Simulation summary

rhombohedral Mg4ZnSe2Te3 (R3m)
functional: DFT (r2SCAN)
lowest zone-centre optic mode frequency (negative when imaginary): 27.49 cm-1

rhombohedral Co2NiSn4 (R-3m)
functional: MACE-MPA-0 (machine-learned potential)
lowest zone-centre optic mode frequency (negative when imaginary): 84.03 cm-1

monoclinic CsMgAs (C2/m)
functional: DFT (PBEsol)
harmonic mean of the directional hole effective masses: 0.305 m₀

rhombohedral Sn2Ge5Pb (R3m)
functional: DFT (PBEsol)
ΔHf: 0.15 eV atom⁻¹

orthorhombic ordered Cd0.5Zn0.5Te (Pmm2), +2% biaxial strain parallel to (001)
functional: DFT (LDA)
computed E_gap: 0.87 eV

rhombohedral LuScB2O6 (R-3)
functional: hybrid DFT (HSE06)
computed E_gap: 6.59 eV

monoclinic CuCdGaS3 (Cm)
functional: hybrid DFT (HSE06)
volume per atom: 21.0 A^3/atom

cubic MgHf3C (Pm-3m)
functional: TM
volume per atom: 18.2 A^3/atom